First-principles data

When the gas-phase protonolysis CpRh(CO)2 + CH₃SH → Rh(CH₃S)(CO)₂ + CpH is calculated with PW6B95-D3(BJ)//ωB97X-D3(BJ) (remark: the same calculation in ωB97M-V missed its lab check on activation energies; the saddle lies below the separated products; part of the path wasn't followed, so the barrier may be higher), the activation enthalpy at 298 K (from separated reactants, singlet path) is 70.8 kJ/mol.